| Crystal | Case | Functional | Length of the newly formed Si-Sn bond in the product [angstrom] |
|---|---|---|---|
| Ge(001)-2x1:Cl | reaction Si2H6(g) + Cl* → SiH3* + SiH3Cl(g) (exchange with a surface group; the two bonds swap partners) at a surface Sn atom next to Ge, periodic surface cell, 2.56 nm² | r2SCAN+rVV10 | 2.59 |